DFT results

According to RPBE, interstitial H at the Σ3 (112)[1-10] symmetric tilt grain boundary in CsCl-type NiAl (one solute atom per 0.80 nm²) (remark: not checked against measurements) has a segregation energy of the most favorable segregation site, with respect to an interstitial site in bulk NiAl (negative for binding) of -0.33 eV.